## *CHC(CH)O → *CHC(C)O + *H over Ru(10-15)
RPBE//rev-vdW-DF2 results
remark: not checked against measurements
reaction energy at infinite separation of the adsorbed species: -0.22 eV

## fluorinated β-Ga2O3(010), with 11.6 F per nm², ligand transfer F* + Al(CH3)3 → CH3* + AlF(CH3)2, which hands CH3 to a top Ga atom (originally bonded to 3 F and 2 O), 1.37 nm² cell
RPBE//r2SCAN+rVV10 results
remark: not checked against measurements; the surface is metastable, as it has a lower form
reaction energy ΔE = E(separated products) − E(separated reactants): -1.49 eV
reaction energy to the adsorbed products, referenced to the separated reactants, excluding desorption: -1.48 eV
product desorption energy: 0.00 eV

## O-covered Mo(110) (3.6 O atoms per nm² on the terrace), etch step *MoO + *O → MoO2(g) (the Mo is an adatom, and takes O from the terrace), surface area of 1.12 nm² per cell
rev-vdW-DF2//r2SCAN+rVV10 results
remark: not checked against measurements
ΔEr for forming the adsorbed products, before they desorb: -0.18 eV

## SrTiO3 with an amorphous structure, reaction Sr-O + H2O → Sr-OH + H-O of one molecule with one Sr-O bond, minimum encountered when sampling such bonds
rev-vdW-DF2 on r2SCAN+rVV10 geometries results
remark: the same calculation in r2SCAN+rVV10 missed its lab check on reaction energies; a learned potential made the glass; the search is unsure in glasses with a metal; the attacked bond doesn't fully break
overall reaction energy from the free gas molecule and guest-free glass to the product (negative if downhill): -0.91 eV

## Si(100)-(2×1), with one Cl on each dimer atom, reaction PCl3 → PCl2* + Cl* (opening one of the surface's Si-Si bonds), 1.18 nm² cell
rev-vdW-DF2//r2SCAN+rVV10 results
remark: not checked against measurements
adsorbed-product state energy with respect to the isolated reactants: 1.07 eV

## amorphous Al2O3 with 7.2 OH/nm², reaction [C6H6N]* + Mo(MeCp)(CO)2(NO) → [C6H6N]Mo(MeCp)(CO)(NO)* + CO (Mo(MeCp)(CO)2(NO) = dicarbonyl(methylcyclopentadienyl)(nitrosyl)molybdenum) at a full inhibitor layer of aniline (bound by aniline + OH* → C6H6N* + H2O; 4.5 per nm²), less one molecule per cell,, A = 1.11 nm² per cell
HSE06-D3(BJ)//r2SCAN+rVV10 results
remark: not checked against measurements; one patch of a glass that a learned potential made; the slab has a lower form
adsorbed-product state energy with respect to the isolated reactants: 0.36 eV
net reaction energy with reactants and products at infinite separation: 0.48 eV

## the reaction SiI3CH2CHCH2* → SiI2CH2CHCH2* + I* on Ni/Si-terminated NiSi(111)
rev-vdW-DF2 results
remark: not checked against measurements
reaction energy at infinite separation of the adsorbed species: -1.77 eV

## Cl-covered Al(111) (0.9 Cl atoms per nm² on the terrace), etch step *AlCl2 + *Cl → AlCl3(g) (the Al is an adatom, and takes Cl from the terrace), surface area of 1.10 nm² per cell
r2SCAN+rVV10 results
remark: not checked against measurements
energy of reaction with the products at infinite separation: 0.86 eV
ΔEr for forming the adsorbed products, before they desorb: -0.33 eV
product desorption energy: 1.19 eV

## splitting of surface-bound Mo(NH3)Br into surface-bound Mo(NH2)Br and one hydrogen adatom on the (001) face of beta-Mo2N terminated by molybdenum and nitrogen
RPBE//rev-vdW-DF2 results
remark: this method puts whole depositions too far uphill; the program warned about an electronic state
reaction energy at infinite separation of the adsorbed species: -0.74 eV

## amorphous Si3N4 surface with 4.3 NH2 nm⁻² and 4.3 NH nm⁻², reaction N-H* + Ru(EtCp)(dmpd) → N-Ru(EtCp)* + Hdmpd (Ru(EtCp)(dmpd) = (2,4-dimethylpentadienyl)(ethylcyclopentadienyl)ruthenium), A = 1.16 nm² per cell
rev-vdW-DF2//r2SCAN+rVV10 results
remark: not checked against measurements; its edge-sharing tetrahedra may be unusually reactive; one patch of a glass that a learned potential made; the slab has a lower form
adsorbed-product state energy with respect to the isolated reactants: -0.15 eV
net reaction energy with reactants and products at infinite separation: 1.61 eV
desorption energy of the gaseous by-product: 1.75 eV

## Zr2Al2O7 with an amorphous structure, reaction Al-O + H2O → Al-OH + H-O of one molecule with one Al-O bond, 3 typical bonds, averaged
rev-vdW-DF2 on r2SCAN+rVV10 geometries results
remark: the same calculation in r2SCAN+rVV10 missed its lab check on reaction energies; a learned potential made the glass; the search is unsure in glasses with a metal; many such bonds gave no path; at some sites the attacked bond doesn't fully break
overall reaction energy from the free gas molecule and guest-free glass to the product (negative if downhill): 0.87 eV

## amorphous Si2N2O substrate exposing 1.7 NH2, 3.4 OH and 3.4 NH sites per square nanometer, reaction N-H* + SiH3Cl → N-SiH3* + HCl, A = 1.18 nm² per cell
r2SCAN+rVV10 results
remark: not checked against measurements; its edge-sharing tetrahedra may be unusually reactive; one patch of a glass that a learned potential made; the adsorbed by-product has given its proton to another atom; the slab has a lower form
adsorbed-product state energy with respect to the isolated reactants: -0.54 eV
desorption energy of the gaseous by-product: 0.94 eV

## reaction Al(N(CH3)2)2(EtCp)* → Al(N(CH3)2)2* + (EtCp)* on Al/Ni-terminated NiAl(110)
RPBE//rev-vdW-DF2 results
remark: this method puts whole depositions too far uphill
reaction energy at infinite separation of the adsorbed species: 0.03 eV

## clean (001) surface of C54-TiSi2, reaction C3H9Si* + H2O → C3H10OSi + H* at a full inhibitor layer of (dimethylamino)trimethylsilane (bound by SiMe3(NMe2) → SiC3H9* + C2H6N*; 1.3 per nm²), A = 1.57 nm² per cell
r2SCAN+rVV10 results
remark: this method missed its lab check on layers' densities and losses; the slab has a lower form
net reaction energy with reactants and products at infinite separation: -0.41 eV

## amorphous SiO2 with 4.1 OH per nm², reaction OctSH → C8H17S* + H* (by S-H scission, opening one of the surface's Si-O bonds; OctSH = 1-octanethiol), 2.90 nm² cell
r2SCAN+rVV10 results
remark: not checked against measurements; one patch of a glass that a learned potential made; the slab has a lower form
ΔE, separated reactants → adsorbed products, annealed surface: -0.36 eV

## amorphous HfO2 with 6.7 OH/nm², reaction O-H* + HfCp(NMe2)3 → O-Hf(C5H5)(NMe2)2* + HNMe2 (HfCp(NMe2)3 = (cyclopentadienyl)tris(dimethylamido)hafnium) at a full inhibitor layer of butylamine (bound by BuNH2 + OH* → C4H10N* + H2O; 4.2 per nm²), less one molecule per cell,, A = 1.19 nm² per cell
HSE06-D3(BJ)//r2SCAN+rVV10 results
remark: not checked against measurements; a surface atom is drawn up, over an unknown barrier; one patch of a glass that a learned potential made
adsorbed-product state energy with respect to the isolated reactants: -0.05 eV

## reaction Zn(iPr-amd)* → Zn* + iPr-amd* on Co(0001), iPr-amd: N,N'-diisopropylacetamidinate
RPBE//rev-vdW-DF2 results
remark: this method puts whole depositions too far uphill
reaction energy at infinite separation of the adsorbed species: -0.06 eV

## reaction CH3N(a) → CH2N(a) + H(a) on RhSi(011) in the MnP structure with Si termination (axes b < a < c)
RPBE//rev-vdW-DF2 results
remark: not checked against measurements
reaction energy at infinite separation of the adsorbed species: -0.26 eV

## elementary step CCHCHCHCC* + * → CCHCHCHC* + C* on Ir(111)
optB88-vdW//rev-vdW-DF2 results
remark: not checked against measurements
reaction energy at infinite separation of the adsorbed species: -0.40 eV

## otherwise H-covered Ge(110), reaction SiCl2(g) → SiCl2* (addition to dangling bonds; the Si atom bridges the two sites) at two bonded surface atoms (bare Ge and bare Ge), 1.36 nm² cell
HSE06-D3(BJ)//r2SCAN+rVV10 results
remark: not checked against measurements
reaction energy ΔE, separated reactants → product: -1.89 eV

## AlClI3* dissociation to AlClI2* + I* on the (110) face of the γ phase of TiAl, Al-terminated
RPBE//rev-vdW-DF2 results
remark: this method puts whole depositions too far uphill; a bond is so stretched that an adsorbate may be little more than its pieces
reaction energy at infinite separation of the adsorbed species: -1.17 eV

## cleavage of iodine from surface-bound SiBr2I, with SiBr2 and I both staying adsorbed, on TaSi2(10-12) terminated by silicon
rev-vdW-DF2 results
remark: not checked against measurements; the surface itself rearranges
reaction energy at infinite separation of the adsorbed species: -0.37 eV

## reaction Mo((CH3)3CN)2(N(CH3)2)* → Mo((CH3)3CN)(N(CH3)2)* + (CH3)3CN* on Si-terminated hexagonal MoSi2(10-11)
optB88-vdW//rev-vdW-DF2 results
remark: this method puts whole depositions too far uphill
reaction energy at infinite separation of the adsorbed species: -0.41 eV

## *CH2CCCHCHC → *CHCCCHCHC + *H over Rh(211)
RPBE//rev-vdW-DF2 results
remark: not checked against measurements
reaction energy at infinite separation of the adsorbed species: -0.15 eV